DFT results

- RuCl2(CO)3(ads) on H-precovered Ru(0001) with an H areal density of 9.8 × 10^14 cm⁻², 1.02 nm² cell: r²SCAN+rVV10//rev-vdW-DF2 (remark: the same calculation in rev-vdW-DF2 missed its lab check on clean surfaces) adsorption energy (negative values indicate binding) -4.11 eV
- RuCp2 adsorbed on α-cristobalite SiO2(101) with 2.4 OSiMe3 and 2.4 OH per nm², coverage 0.61 per nm², intact: RPA+rSE@PBEsol//r²SCAN+rVV10 (remark: not checked against measurements; one of several forms of this termination) E_ads (negative for stable adsorption) -0.48 eV
- CH3Br(ads) on TaSi2(10-12) with Si termination: r²SCAN+rVV10//rev-vdW-DF2 (remark: the same calculation in rev-vdW-DF2 missed its lab check) adsorption energy (negative values indicate binding) -0.48 eV, ΔE_f (vs. CH4(g), HBr(g), H2(g)) 0.36 eV
- benzotriazole adsorbed on hydroxylated anatase TiO2(001), with 4.7 terminal OH per nm², coverage 0.78 per nm², intact: r²SCAN+rVV10 (remark: not checked against measurements; the real surface's reconstruction is left out) E_ads (negative for stable adsorption) -1.14 eV